the reaction CH3CH2OH* → CH3CH2O* + H* on Mo(110) precovered with 2.3 (Cp) per nm², 1.75 nm² cell / RPBE//rev-vdW-DF2 / reverse Ea relative to isolated adsorbed products: 1.69 eV
H₂(ads) → 2 H(ads) on acac-covered Ru(101̄5) (2.4 ligands nm⁻²), 1.69 nm² cell, acac: acetylacetonate / rev-vdW-DF2 (remark: this method missed its lab check on clean surfaces' barriers) / reverse Ea relative to isolated adsorbed products: 0.65 eV / ETS relative to the gas-phase reactant: -0.44 eV